When trigonal HfNiTeO6 in P-31c is calculated with r²SCAN+U, the bulk elastic modulus is 142 GPa.
When ScHfTi2Sb2 in I4mm is calculated with r2SCAN, the bulk elastic modulus is 108 GPa.
When tetragonal In8AgY2 in P4/mmm is calculated with r2SCAN, the bulk elastic modulus is 60 GPa.
We ran r2SCAN on Zr8Pd3Cu in P4/mmm and found that its bulk elastic modulus is 125 GPa.
When trigonal In2Bi2Se5 in P-3m1 is calculated with r²SCAN+rVV10, the bulk elastic modulus is 40 GPa.
When monoclinic Re4Si7 in Cm is calculated with r2SCAN, the bulk elastic modulus is 239 GPa.
We ran r²SCAN+U on rhombohedral Mn2Ti3WP6O24 in R3 and found that its bulk elastic modulus is 129 GPa.
We ran r²SCAN+rVV10 on triclinic SeF in P1 and found that its bulk elastic modulus is 14 GPa.
When tetragonal AgB2O4 in I-42d is calculated with r2SCAN, the bulk elastic modulus is 170 GPa.
When tetragonal Nb5Si3 in I4/mcm is calculated with r2SCAN, the bulk elastic modulus is 205 GPa.
When tetragonal SnIn2CuBa in I4mm is calculated with r2SCAN, the bulk elastic modulus is 50 GPa.
When tetragonal AlGaIr2Co2Hf2 in P-4m2 is calculated with r2SCAN, the bulk elastic modulus is 197 GPa.
We ran r2SCAN on MgInTiS4 in Imma and found that its bulk elastic modulus is 76 GPa.
When orthorhombic CuMg2N in Cmcm is calculated with r2SCAN, the bulk elastic modulus is 79 GPa.
We ran r2SCAN on Au2P3 in C2/m and found that its bulk elastic modulus is 95 GPa.
We ran r2SCAN on Ti2Co3Si in P63/mmc and found that its bulk elastic modulus is 214 GPa.